Calculated properties

tetragonal cadmium indium selenide [I-42m, #121] / r²SCAN+rVV10 / ρ_calc 5.50 g cm⁻³ / decomposition energy ΔE_d (compound minus competing phases) -23 meV per atom / crystal binding energy relative to isolated atoms 3.20 eV atom⁻¹ [measured: CdIn2Se4 (P-42m): density 5.54 g/cm³ (direct experimental density, not x-ray)]
monoclinic Zn3TeSe2 [Cc, #9] / r²SCAN+rVV10 / ρ_calc 5.50 g cm⁻³ / decomposition energy ΔE_d (compound minus competing phases) 14 meV per atom / crystal binding energy relative to isolated atoms 2.88 eV atom⁻¹